DFT results

| compound | symmetry | functional | computed band gap Eg [eV] |
|---|---|---|---|
| Cu₂Al₂SeSTe₂ | C2, monoclinic | mBJ | 1.47 |